First-principles data

We ran DFT-PBEsol on ordered In1.5Al0.5Se3 [R3, #146] (lattice fixed to that of In3AlS6) and found that its lowest zone-center optical phonon frequency (negative if imaginary) is 43.56 cm-1.
We ran DFT-PBEsol on Ta2Nb2CN [P3m1, #156] and found that its lowest zone-center optical phonon frequency (negative if imaginary) is 73.70 cm-1.
When Nb2RuMo4 [R3m, #160] is calculated with SevenNet-l3i5 (machine-learned potential), the lowest zone-center optical phonon frequency (negative if imaginary) is 97.15 cm-1.
We ran DFT (r2SCAN) on m-HfO2 (under biaxial strain of +2% in the (010) plane) and found that its lowest zone-center optical phonon frequency (negative if imaginary) is 106.7 cm-1, its κ_l,avg (300 K) is 9.324 W/(m·K) and its Tr(κ_L)/3 at 300 K with zero isotopic mass variance is 9.350 W/(m·K). In experiments on unstrained HfO2 (monoclinic, P21/c), the thermal conductivity is 1.67 W/(m K) (311 K).
When ZrTi2AlB [P4/mmm, #123] is calculated with PET-MAD-S 1.6 (machine-learned potential), the lowest zone-center optical phonon frequency (negative if imaginary) is 152.6 cm-1.
We ran vdW-DF3-opt2 on WMo2Mn [F-43m, #216] and found that its lowest zone-center optical phonon frequency (negative if imaginary) is 131.0 cm-1.
We ran SevenNet-0 (machine-learned potential) on AgIn2AsS2 [I-4m2, #119] and found that its lowest zone-center optical phonon frequency (negative if imaginary) is 32.12 cm-1.
When Cd3Hg3Se2S4 [Cm, #8] is calculated with hybrid DFT (HSE06), the lowest zone-center optical phonon frequency (negative if imaginary) is 28.25 cm-1.
When NaCl2 [I4/mmm, #139] is calculated with DFT (r2SCAN), the lowest zone-center optical phonon frequency (negative if imaginary) is 28.36 cm-1.
When VO [P4/nmm, #129] is calculated with DFT-PBEsol, the lowest zone-center optical phonon frequency (negative if imaginary) is 173.4 cm-1.
We ran PET-MAD-S 1.6 (machine-learned potential) on SrCuAsF [P4/nmm] and found that its lowest zone-center optical phonon frequency (negative if imaginary) is 76.05 cm-1.
When Sc4AsSe3 [Cmmm, #65] (under biaxial strain of +2% in the (001) plane) is calculated with hybrid DFT (HSE06), the lowest zone-center optical phonon frequency (negative if imaginary) is 82.07 cm-1.
When YSI [Pmmn, #59] is calculated with rVV10, the lowest zone-center optical phonon frequency (negative if imaginary) is 40.13 cm-1.
We ran PET-OMat-S (machine-learned potential) on La10CuAu [I4/mmm, #139] and found that its lowest zone-center optical phonon frequency (negative if imaginary) is 37.13 cm-1.
When YNiBi [P63/mmc, #194] is calculated with DFT-PBEsol, the lowest zone-center optical phonon frequency (negative if imaginary) is -102.7 cm-1.
We ran PET-MAD-S 1.6 (machine-learned potential) on Zr2P2O [C2/m, #12] (under biaxial strain of -1% in the (100) plane) and found that its lowest zone-center optical phonon frequency (negative if imaginary) is 97.57 cm-1.
When ZnIrF6 [R-3, #148] is calculated with DFT-PBEsol, the lowest zone-center optical phonon frequency (negative if imaginary) is 125.0 cm-1.
We ran DFT (r2SCAN) on Sn2O3 [P21/c, #14] (under biaxial strain of -0.75% in the (001) plane) and found that its lowest zone-center optical phonon frequency (negative if imaginary) is 67.69 cm-1, its average high-frequency dielectric constant is 5.769 and its n_avg (long-wavelength limit, mean over directions) is 2.402.
When NaCdAs [F-43m, #216] is calculated with PET-MAD-S 1.6 (machine-learned potential), the lowest zone-center optical phonon frequency (negative if imaginary) is 127.8 cm-1.
We ran rVV10 on HgO [P3221, #154] (uniaxial strain ε = +0.8% along [0001]) and found that its lowest zone-center optical phonon frequency (negative if imaginary) is 36.68 cm-1.
We ran EAM (force field) on Ti3CuAl2 [P3m1, #156] and found that its lowest zone-center optical phonon frequency (negative if imaginary) is 51.08 cm-1.
We ran hybrid DFT (HSE06) on In2C3N6 [C2/m] (-1.5% uniaxial strain along [100]) and found that its lowest zone-center optical phonon frequency (negative if imaginary) is 77.12 cm-1.
We ran DFT (r2SCAN) on ordered Sn0.25Si0.75O2 [Pmmm, #47] and found that its lowest zone-center optical phonon frequency (negative if imaginary) is 150.8 cm-1, its κ_l,avg (300 K) is 19.11 W/(m·K) and its Tr(κ_L)/3 at 300 K with zero isotopic mass variance is 19.62 W/(m·K).
When KGaSe2 [C2/c] (+0.8% biaxial strain in the (001) plane) is calculated with DFT (r2SCAN), the lowest zone-center optical phonon frequency (negative if imaginary) is 23.47 cm-1, the average high-frequency dielectric constant is 4.173 and the n_avg (long-wavelength limit, mean over directions) is 2.043.